Ta2Ti6Si5Ge3 (space group Pm), Nb substituting for Ta (next to 3 Ge, 5 Si, 2 Ta and 2 Ti), 1 in 4
functional: DFT-PBEsol
substitution energy: -0.23 eV

Sc$_{2}$PBi (space group R3m), neutral Sc vacancy (V$_\text{Sc}$) (site 1 of 2), 28 atoms per supercell
functional: DFT-PBEsol
density of states within about 0.4 eV of the Fermi level: 0.592 states/eV per atom

ordered Mg$_{0.4}$Hg$_{0.2}$Zn$_{0.4}$Te (space group Imm2), neutral Hg self-interstitial (Hg$_\text{i}$), 30 atoms per supercell
functional: GW (G₀W₀@r²SCAN)
calculated widest gap near the Fermi level: 1.679 eV
calculated gap between filled and empty levels: 1.679 eV

CsYZnTe$_{3}$ (space group Cmcm)
functional: DFT (LDA)
calculated widest gap near the Fermi level: 1.265 eV
calculated gap between filled and empty levels: 1.265 eV

(100)-oriented Na$_{2}$ZnSiSe$_{4}$ surface (space group I$\bar{4}$), thickness t = 6.7 Å
functional: DFT (LDA)
ionization potential: 5.72 eV

(11$\bar{2}$0)-oriented PtNi$_{2}$Cu$_{3}$ surface (space group P3m1), thickness t = 6.5 Å
functional: HISS
remark: doubtful
work function: 4.51 eV

RhZn$_{2}$Al$_{6}$ (space group P31m), neutral Al vacancy (V$_\text{Al}$) (4-fold site), 27-atom host supercell, chemical potentials taken from the elemental phases
functional: DFT-HSE06
remark: doubtful: it includes the strain energy of another functional's geometry
defect formation energy: 1.24 eV

TiTaRu$_{6}$ (space group P4/mmm), neutral antisite Ru on the Ta sublattice (Ru$_\text{Ta}$), 32-atom host supercell, chemical potentials taken from the elemental phases
functional: DFT-PBEsol
defect formation energy: 0.82 eV